First-principles data

- elementary step Mo(OH)Cl4* + * → MoOCl4* + H* on Mo(321): rev-vdW-DF2 (remark: this method missed its lab check) activation energy from the adsorbed reactant 0.82 eV
- the reaction SiClF* → SiF* + Cl* on Ni-terminated δ-Ni2Si(100) (axes b < a < c): optB88-vdW//rev-vdW-DF2 (remark: the same calculation in rev-vdW-DF2 missed its lab check) activation energy from the adsorbed reactant 0.14 eV
- surface reaction Ni(PF3)2_ads → Ni(PF3)_ads + PF3_ads on NiSi2(111), Si termination: r2SCAN+rVV10//rev-vdW-DF2 (remark: the same calculation in rev-vdW-DF2 missed its lab check) activation energy from the adsorbed reactant 0.94 eV
- the reaction CH3CH2CH2C* → CH2CH2CH2C* + H* on Ru(0001): rev-vdW-DF2 (remark: this method missed its lab check) activation energy from the adsorbed reactant 0.65 eV
- O2* → 2 O* on the Al-terminated (100) surface of RuAl: optB88-vdW//rev-vdW-DF2 (remark: the same calculation in rev-vdW-DF2 missed its lab check; it probably has a faster way to split; the saddle is mainly another motion than the bond's breaking) activation energy from the adsorbed reactant 0.05 eV, TS energy vs. gas-phase reactant -3.55 eV
- scission of surface-bound AlH(CH3)2Cl into surface-bound AlH(CH3)Cl and CH3 on the Al/Sc termination of Al3Sc(111): RPBE//rev-vdW-DF2 activation energy from the adsorbed reactant 0.92 eV
- scission of surface-bound Ir(CH3)F5 into surface-bound IrF5 and CH3 on the Al/Ir termination of IrAl(110): r2SCAN+rVV10//rev-vdW-DF2 (remark: the same calculation in rev-vdW-DF2 missed its lab check; only an estimate, as no saddle converged) activation energy from the adsorbed reactant 1.28 eV
- splitting of SiHCH3* into co-products CH3* and SiH* on the (0001) face of cobalt: rev-vdW-DF2 (remark: this method missed its lab check) activation energy from the adsorbed reactant 1.11 eV
- dissociation CoI* → Co* + I* on Co/Si-terminated CoSi(100): r2SCAN+rVV10//rev-vdW-DF2 (remark: the same calculation in rev-vdW-DF2 missed its lab check; the energy of spin polarization is rev-vdW-DF2's; the slab's lower magnetic state isn't used) activation energy from the adsorbed reactant 0.96 eV
- CCHCHCC(C)O* dissociation into CHCHCC(C)O* and C* on Ir(211): optB88-vdW//rev-vdW-DF2 (remark: the same calculation in rev-vdW-DF2 missed its lab check) activation energy from the adsorbed reactant 1.22 eV
- reaction C2H4* → 2 CH2* on Si-terminated hexagonal MoSi2(10-11): optB88-vdW//rev-vdW-DF2 (remark: the same calculation in rev-vdW-DF2 missed its lab check; a much lower path may exist) activation energy from the adsorbed reactant 1.53 eV, TS energy vs. gas-phase reactant 0.14 eV
- the reaction Ti(CH3NCH2)(N(CH3)2)* → Ti(N(CH3)2)* + CH3NCH2* on Si/Ti-terminated C54-TiSi2(131) (axes a < b < c): optB88-vdW//rev-vdW-DF2 (remark: the same calculation in rev-vdW-DF2 missed its lab check; the barrier may be too low, as DFT didn't follow the whole path) activation energy from the adsorbed reactant 1.65 eV
- reaction Rh(CH2CHCHCH2)(Cp)* → Rh(Cp)* + CH2CHCHCH2* on Rh(211): rev-vdW-DF2 (remark: this method missed its lab check; DFT didn't follow the whole path) activation energy from the adsorbed reactant 0.08 eV, TS energy vs. gas-phase reactant -3.77 eV
- reaction Ni(CH2CHCH)(Cp)* → Ni(Cp)* + CH2CHCH* on Ni/Si-terminated NiSi(111): r2SCAN+rVV10//rev-vdW-DF2 (remark: the same calculation in rev-vdW-DF2 missed its lab check) activation energy from the adsorbed reactant 0.52 eV
- dissociation of adsorbed SiHF into SiF* and H* on Si-terminated Mo3Si(110): r2SCAN+rVV10//rev-vdW-DF2 (remark: the same calculation in rev-vdW-DF2 missed its lab check; the top lies below the separated reactants or products) activation energy from the adsorbed reactant 0.19 eV
- Mo(H2O)(NH)_ads → Mo(NH)_ads + H2O_ads on Mo2N(001) (β phase, Mo/N surface termination): optB88-vdW//rev-vdW-DF2 (remark: the same calculation in rev-vdW-DF2 missed its lab check) activation energy from the adsorbed reactant 0.52 eV
- reaction AlH2(iPr-amd)* → AlH2* + iPr-amd* on Al/Co-terminated CoAl(110), iPr-amd: N,N'-diisopropylacetamidinate: r2SCAN+rVV10//rev-vdW-DF2 (remark: the same calculation in rev-vdW-DF2 missed its lab check; only an estimate, as no saddle converged; the slab's lower magnetic state isn't used; further bonds break past the saddle) activation energy from the adsorbed reactant 3.73 eV, TS energy vs. gas-phase reactant -0.73 eV
- SiI3* dissociation to SiI2* + I* over Si-terminated TiSi(210) (lattice constants b < c < a): r2SCAN+rVV10//rev-vdW-DF2 (remark: the same calculation in rev-vdW-DF2 missed its lab check; an adsorbate has partly split; further bonds break past the saddle) activation energy from the adsorbed reactant 0.05 eV
- the reaction TaCl4* → TaCl3* + Cl* on N-terminated ε-TaN(10-11): rev-vdW-DF2 (remark: this method missed its lab check) activation energy from the adsorbed reactant 0.19 eV
- reaction Al(CH3CH(CH2)CH3)2(N(CH3)2)* → Al(CH3CH(CH2)CH3)(N(CH3)2)* + CH3CH(CH2)CH3* on Al-terminated γ-TiAl(110): optB88-vdW//rev-vdW-DF2 (remark: the same calculation in rev-vdW-DF2 missed its lab check) activation energy from the adsorbed reactant 0.11 eV, TS energy vs. gas-phase reactant -1.85 eV
- surface reaction PO* → O* + P* on the Si-terminated MnP-type RhSi(011) surface (axes b < a < c): rev-vdW-DF2 (remark: this method missed its lab check) activation energy from the adsorbed reactant 1.05 eV
- the reaction HMe-amd* → Me-amd* + H* on Sc/Si-terminated ScSi(010) (axes c < a < b), HMe-amd: N,N'-dimethylacetamidine, Me-amd: N,N'-dimethylacetamidinate: optB88-vdW//rev-vdW-DF2 (remark: the same calculation in rev-vdW-DF2 missed its lab check; the program warned about an electronic state) activation energy from the adsorbed reactant 0.43 eV, TS energy vs. gas-phase reactant -1.38 eV
- the reaction ring-C6* → chain-C6* on Si-terminated NbSi2(10-12), chain-C6: a chain of bare carbon atoms, ring-C6: a ring of bare carbon atoms: optB88-vdW//rev-vdW-DF2 (remark: the same calculation in rev-vdW-DF2 missed its lab check; the surface itself rearranges) activation energy from the adsorbed reactant 0.50 eV
- scission of surface-bound CH3OH into surface-bound CH3 and OH on the Al/Rh termination of RhAl(110): RPBE//rev-vdW-DF2 activation energy from the adsorbed reactant 1.61 eV, TS energy vs. gas-phase reactant 1.44 eV